Within HSE06, a vacancy of Sn next to interstitial H in rutile SnO2 (P42/mnm) (remark: v_Sn–H_i(+1) can rearrange into a lower defect; the host may rearrange around v_Sn–H_i(+1); v_Sn–H_i can rearrange into a lower defect; another spin is within 0.1 eV) is found to have a net spin moment (charge +1) of 0 μB.